Simulation summary

(1 1 0) AlNi2Sb surface (#25), 7.2 Å thin film
functional: PET-OMat-S (machine-learned potential)
surface energy σ: 0.60 J m⁻²

(1 1 1) L12 FeNi3 surface (#221), 8.2 Å thin film
functional: PBE
surface energy σ: 1.99 J m⁻²

(0 0 1) body-centered cubic molybdenum surface, 9.4 Å thin film
functional: PBEsol
surface energy σ: 3.55 J m⁻²
lab value: Mo (Im-3m): mean surface energy = 1.96 J/m² (solid at melting point)

(1 1 0) B3 aluminium arsenide surface, 18.2 Å thin film
functional: PET-MAD-S 1.6+D3(BJ) (machine-learned potential)
surface energy σ: 1.00 J m⁻²

CoWP (Pnma), (001) surface, 13.4 Å film
functional: PBEsol
surface energy σ: 2.83 J m⁻²

NbPt2 (Immm), (010) surface, 9.9 Å film
functional: PBE
surface energy σ: 2.71 J m⁻²

(1 1 0) L10 PtNi surface, 7.6 Å thin film
functional: MEAM (force field)
surface energy σ: 2.18 J m⁻²

PbCdSnTe3 (P3m1), (11-20) surface, 8.8 Å film
functional: PET-MAD-S 1.6 (machine-learned potential)
surface energy σ: 0.17 J m⁻²

titania(B), (1 0 0) surface, 11.6 Å thin film
functional: LDA
remark: doubtful: it includes the strain energy of another functional's geometry
surface energy σ: 1.80 J m⁻²
lab value: TiO2 (rutile, P42/mnm): mean surface energy = 2.2 J/m² (anhydrous surface)

(1 0 0) orthorhombic zinc germanium dinitride surface, 11.0 Å thin film
functional: PBE
surface energy σ: 1.56 J m⁻²

(0 1 0) VTa2C3 surface (#71), 4.4 Å thin film
functional: PBE
remark: doubtful: it includes the strain energy of another functional's geometry
surface energy σ: 1.63 J m⁻²

(0 0 1) ZrHfSr2O6 surface (#14), 11.7 Å thin film
functional: MACE-MPA-0 (machine-learned potential)
surface energy σ: 1.16 J m⁻²